Calculated properties

compound & space group & system & method & result \\
\hline
BPS₄ & I4̄, #82 & Ge_B, 1 in 5 & DFT (PBE) & energy of substitution 1.7 eV \\
Ti2GeSi3 & C2 & (100) surface, 8.4 Å film & DFT (PBEsol) & γ_surf 1.9 J/m² \\